DFT results

Formula & Symmetry & System & Theory & Remark & Result \\
\hline
m-Hf$_{0.75}$Zr$_{0.25}$O$_{2}$ (space group P21/c) with uncompensated oxygen vacancies at 4.69% of oxygen sites & - & no applied stress, one SQS realization with cell contents Hf$_{24}$Zr$_{8}$O$_{61}$ & r2SCAN+rVV10 & - & mean net Bader charge of Hf 2.68 e; mean net Bader charge of Zr 2.34 e; mean net Bader charge of O -1.36 e \\
polar orthorhombic (Pca21) HfO2 with uncompensated vacancies on 1.56% of the O sites & - & clamped to the polar phase's (001) plane at +2% biaxial strain, in its own lowest orientation, Hf32O63 cell & r2SCAN+rVV10 & - & mean net Bader charge of Hf 2.69 e; mean net Bader charge of O -1.37 e \\
antipolar orthorhombic (Pbca) Hf0.5Zr0.5O2 with N on 6.25% of the anion sites and compensating vacancies on 3.12% of the O sites & - & stress-free, one quasi-random Hf16Zr16O58N4 cell & r2SCAN+rVV10 & - & mean net Bader charge of Hf 2.69 e; mean net Bader charge of Zr 2.67 e; mean net Bader charge of O -1.36 e; mean net Bader charge of N -1.76 e \\
Hf-doped zinc-blende GaN (12.5% of cation sites) with 4.17% compensating cation vacancies & - & no applied stress, one SQS realization with cell contents Ga$_{40}$Hf$_{6}$N$_{48}$ & r2SCAN+rVV10 & - & mean net Bader charge of Hf 2.38 e; mean net Bader charge of Ga 1.64 e; mean net Bader charge of N -1.66 e \\
polar o-phase of HfO$_{2}$ (Pca2₁) & - & (011) layer biaxially strained by -1% & r2SCAN+rVV10 & - & mean net Bader charge of Hf 2.73 e; mean net Bader charge of O -1.36 e \\
hafnium mononitride & Fm$\bar{3}$m, No. 225 & - & r2SCAN meta-GGA & - & mean Bader charge on hafnium 2.02 e; mean Bader charge on nitrogen -2.02 e \\
tetragonal (P42/nmc) Hf0.5Zr0.5O2 with S on 6.25% of the anion sites & - & no applied stress, one SQS realization with cell contents Hf$_{16}$Zr$_{16}$O$_{60}$S$_{4}$ & r2SCAN+rVV10 & the tetragonal cell is distorted, and is tetragonal only on average & mean net Bader charge of Hf 2.70 e; mean net Bader charge of Zr 2.65 e; mean net Bader charge of O -1.35 e; mean net Bader charge of S -1.14 e \\
tetragonal polymorph of Hf$_{0.75}$Zr$_{0.25}$O$_{2}$ (P42/nmc) & - & no applied stress, one SQS realization with cell contents Hf$_{24}$Zr$_{8}$O$_{64}$ & r2SCAN+rVV10 & - & mean net Bader charge of Hf 2.74 e; mean net Bader charge of Zr 2.70 e; mean net Bader charge of O -1.36 e \\
polar orthorhombic (Pca21) Hf0.5Zr0.5O2 & - & (011) film at -3% biaxial strain, one quasi-random Hf16Zr16O64 cell & r2SCAN+rVV10 & - & mean net Bader charge of Hf 2.72 e; mean net Bader charge of Zr 2.69 e; mean net Bader charge of O -1.35 e \\
nitrogen-doped t-HfO$_{2}$ (P42/nmc), anion-site dopant fraction 6.25%, compensating oxygen-vacancy fraction 3.12% of O sites & - & Hf$_{32}$O$_{58}$N$_{4}$ periodic cell, no epitaxial constraint, relaxed lattice & r2SCAN+rVV10 & the tetragonal cell is distorted, and is tetragonal only on average & mean net Bader charge of Hf 2.71 e; mean net Bader charge of O -1.37 e; mean net Bader charge of N -1.80 e \\
nitrogen-doped t-Hf$_{0.5}$Zr$_{0.5}$O$_{2}$ (P42/nmc), anion-site dopant fraction 3.12%, compensating oxygen-vacancy fraction 1.56% of O sites & - & polar-phase (001) in-plane lattice, ε$_{∥}$ = 0%, this phase in its lowest-energy epitaxial orientation, single quasirandom Hf$_{16}$Zr$_{16}$O$_{61}$N$_{2}$ supercell & r2SCAN+rVV10 & the tetragonal cell is distorted, and is tetragonal only on average & mean net Bader charge of Hf 2.72 e; mean net Bader charge of Zr 2.68 e; mean net Bader charge of O -1.36 e; mean net Bader charge of N -1.76 e \\
m-Hf$_{0.75}$Zr$_{0.25}$O$_{2}$ (space group P21/c) with uncompensated oxygen vacancies at 3.12% of oxygen sites & - & no applied stress, one SQS realization with cell contents Hf$_{24}$Zr$_{8}$O$_{62}$ & r2SCAN+rVV10 & - & mean net Bader charge of Hf 2.71 e; mean net Bader charge of Zr 2.39 e; mean net Bader charge of O -1.36 e \\
polar orthorhombic (Pca21) Hf0.25Zr0.75O2 & - & stress-free, one quasi-random Zr24Hf8O64 cell & r2SCAN+rVV10 & - & mean net Bader charge of Hf 2.73 e; mean net Bader charge of Zr 2.69 e; mean net Bader charge of O -1.35 e \\
tetragonal (P42/nmc) Hf$_{0.5}$Zr$_{0.5}$O$_{2}$ with uncompensated O vacancies on 1.56% of the O sites & - & polar-phase (111) in-plane lattice, ε$_{∥}$ = 0%, this phase in its lowest-energy epitaxial orientation, single quasirandom Hf$_{16}$Zr$_{16}$O$_{63}$ supercell & r2SCAN+rVV10 & - & mean net Bader charge of Hf 2.74 e; mean net Bader charge of Zr 2.62 e; mean net Bader charge of O -1.36 e \\
ferroelectric orthorhombic (Pca2_1) HfO$_{2}$ with 3.12% uncompensated oxygen vacancies (per O site) & - & 0% biaxially strained (111) film, modeled with a cell of Hf$_{32}$O$_{62}$ & r2SCAN+rVV10 & - & mean net Bader charge of Hf 2.65 e; mean net Bader charge of O -1.37 e \\
tetragonal (P42/nmc) Hf0.25Zr0.75O2 with uncompensated vacancies on 4.69% of the O sites & - & stress-free, one quasi-random Zr24Hf8O61 cell & r2SCAN+rVV10 & - & mean net Bader charge of Hf 2.73 e; mean net Bader charge of Zr 2.55 e; mean net Bader charge of O -1.36 e \\
ferroelectric orthorhombic (Pca2_1) Hf$_{0.75}$Zr$_{0.25}$O$_{2}$ with 1.56% uncompensated oxygen vacancies (per O site) & - & no applied stress, one SQS realization with cell contents Hf$_{24}$Zr$_{8}$O$_{63}$ & r2SCAN+rVV10 & - & mean net Bader charge of Hf 2.73 e; mean net Bader charge of Zr 2.56 e; mean net Bader charge of O -1.36 e \\
ferroelectric orthorhombic (Pca2_1) Hf$_{0.25}$Zr$_{0.75}$O$_{2}$ with 6.25% uncompensated oxygen vacancies (per O site) & - & no applied stress, one SQS realization with cell contents Zr$_{24}$Hf$_{8}$O$_{60}$ & r2SCAN+rVV10 & - & mean net Bader charge of Hf 2.71 e; mean net Bader charge of Zr 2.49 e; mean net Bader charge of O -1.36 e \\
ferroelectric orthorhombic (Pca2_1) HfO$_{2}$ with 3.12% uncompensated oxygen vacancies (per O site) & - & Hf$_{32}$O$_{62}$ periodic cell, no epitaxial constraint, relaxed lattice & r2SCAN+rVV10 & - & mean net Bader charge of Hf 2.65 e; mean net Bader charge of O -1.37 e \\
antipolar orthorhombic (Pbca) HfO2 with Se on 6.25% of the anion sites & - & stress-free, Hf32O60Se4 cell & r2SCAN+rVV10 & - & mean net Bader charge of Hf 2.68 e; mean net Bader charge of O -1.36 e; mean net Bader charge of Se -1.04 e \\
m-HfO$_{2}$ (space group P21/c) with uncompensated oxygen vacancies at 4.69% of oxygen sites & - & Hf$_{32}$O$_{61}$ periodic cell, no epitaxial constraint, relaxed lattice & r2SCAN+rVV10 & - & mean net Bader charge of Hf 2.60 e; mean net Bader charge of O -1.36 e \\